First-principles data

[r2SCAN] Y5Ni2Au3Pb5 (space group Imm2): heat of formation = -0.70 eV atom⁻¹
[r2SCAN] orthorhombic MnSi (space group Pnma): heat of formation = -0.22 eV atom⁻¹ [experiment: MnSi (P213): formation enthalpy -60 kJ/mol]
[r2SCAN] Ca11CdO12 (space group P4/mmm): heat of formation = -3.06 eV atom⁻¹
[r²SCAN+U+rVV10] monoclinic NiCr2O7 (space group P21): heat of formation = -1.48 eV atom⁻¹
[r2SCAN] tetragonal NaAlTe2 (space group I4/mcm): heat of formation = -0.82 eV atom⁻¹
[r2SCAN] Ge20Si3 (space group Pm-3n): heat of formation = 0.06 eV atom⁻¹
[r²SCAN+rVV10] Na2HgCl4 (space group Fd-3m): heat of formation = -1.56 eV atom⁻¹
[r2SCAN] Co2VSn (space group Fm-3m): heat of formation = -0.08 eV atom⁻¹
[r²SCANh] cubic AgWO3 (space group Pm-3m): heat of formation = -1.58 eV atom⁻¹
[PBEsol] orthorhombic Ho2Pt (space group Pnma): heat of formation = -0.95 eV atom⁻¹
[r²SCAN+U] monoclinic Cr3Sb5O16 (space group Cc): heat of formation = -1.88 eV atom⁻¹
[r2SCAN] Ruddlesden–Popper Na2La2Ti3O10: heat of formation = -3.29 eV atom⁻¹
[r2SCAN] rhombohedral ThRu3 (space group R-3m): heat of formation = -0.18 eV atom⁻¹
[r2SCAN] Hf2Zr2Tl2C3 (space group P-3m1), no spin: heat of formation = -0.74 eV atom⁻¹
[r2SCAN] Be3B2O3N2 (space group R3m): heat of formation = -2.23 eV atom⁻¹
[r2SCAN] orthorhombic Tl2Sr2TiNb2O10 (space group Ccc2): heat of formation = -2.81 eV atom⁻¹